Simulation summary

r²SCAN+rVV10 with HSE06 band edges predicts that the BAsO4 (100)/BaHI (001) interface has a valence band discontinuity ΔE_v (positive if higher in BAsO4) of -5.11 eV and a conduction band discontinuity ΔE_c (positive if higher in BAsO4) of -1.86 eV.
r²SCAN+rVV10 with HSE06 band edges gives the Bi2MoO6 (110)/TiO2 (100) [P42/mnm] interface a valence band discontinuity ΔE_v (positive if higher in Bi2MoO6) of 0.163 eV and a conduction band discontinuity ΔE_c (positive if higher in Bi2MoO6) of -0.167 eV.